{"compound": "wurtzite GaN with Ca on 25% of the cation sites and Si on 25% of the cation sites", "system": "stress-free, one quasi-random Ga24Ca12Si12N48 cell, single domain", "method": "r2SCAN+rVV10", "remark": "not checked against measurements", "elastic constant C11 [GPa]": 242, "elastic constant C12 [GPa]": 121, "elastic constant C13 [GPa]": 106, "elastic constant C33 [GPa]": 257, "elastic constant C44 [GPa]": 76}